Calculated properties

| crystal | symmetry | system | functional | result |
|---|---|---|---|---|
| Rb3TaO8 | I-42m | +2.4% uniaxial strain along [100], other dimensions held | DFT (r2SCAN) | energy relative to the unstrained structure 1.904 meV atom⁻¹; uniaxial stress σ (positive in tension) 1.744 GPa |
| Ge$_{2}$PBr | - | atomically thin sheet, under an in-plane biaxial strain of +1% | DFT (PBEsol) | energy relative to the unstrained structure 1.073 meV atom⁻¹; mean in-plane stress (σ$_{xx}$ + σ$_{yy}$)/2 (negative in compression) 0.875 N/m |
| ordered Ga$_{0.6}$Al$_{0.4}$Sb | R3m | uniaxial [1$\bar{1}$00] strain of +3% | MACE-MPA-0 (machine-learned potential) | energy relative to the unstrained structure 5.686 meV atom⁻¹; uniaxial stress σ (positive in tension) 2.048 GPa |
| MgZnGa$_{4}$O$_{8}$ | F$\bar{4}$3m | (110) biaxial strain, ε$_{∥}$ = +2.4%, ε$_{⊥}$ = 0 | GFN1-xTB (tight binding) | energy relative to the unstrained structure 8.650 meV atom⁻¹; mean in-plane normal stress in the tension-positive convention 4.808 GPa |